First-principles data

According to DFT (r2SCAN), a self-trapped hole polaron in Ba2Sc2(B2O5)(BO3)2 [No. 15] has a self-trapping energy of 0.71 eV, a height of the level above the top of the valence band of 2.04 eV, a lattice deformation energy of 1.33 eV and a hopping activation energy E_a of 0.31 eV.
According to DFT (r2SCAN), a self-trapped electron polaron in GaAl3N4 (gallium aluminum nitride) [No. 6] (remark: no self-trapped carrier was found) has a self-trapping energy of 0.00 eV.